DFT results

Al1 Ba1 Sr2 [No. 99] by r²SCAN (remark: without LO-TO splitting) => highest phonon wavenumber at q = 0 (without LO–TO splitting) 174 cm^-1
LaPdZnGa2 [F222] by r²SCAN+SOC => cell volume per atom 19.6 Å³ per atom
Cd5 Mg1 Te6 [No. 146] by AM05 => cell volume per atom 34.8 Å³ per atom
In2Te5 [I4/m], -1.5% biaxial strain in the (001) plane by r²SCAN => a-axis lattice constant 8.130 Å, c 7.456 Å, ρ_calc 5.846 g/cc, mean NN distance 2.862 Å, distance from indium to the closest atom in its first coordination shell 2.833 Å, maximum distance from In to its first-shell neighbors 2.833 Å